formula & space group & case & functional & remark & E_surf [J m-2] \\
\hline
Hf2InC & R3m & (11-20) surface plane, 8.2 Å thin film & DFT-r2SCAN & - & 2.28 \\
Cu2AsCl & P3m1 & (11-20) surface plane, 10.0 Å thin film & BLYP & doubtful: it includes the strain energy of another functional's geometry & -0.17 \\
LiAlTe2 & I-42d & (110) surface, 20.2 Å film & PET-MAD-S 1.6+D3(BJ) (machine-learned potential) & - & 0.50 \\
AuSn3Sb & P21/c & (001) surface plane, 12.0 Å thin film & WC & doubtful: it includes the strain energy of another functional's geometry & 0.51 \\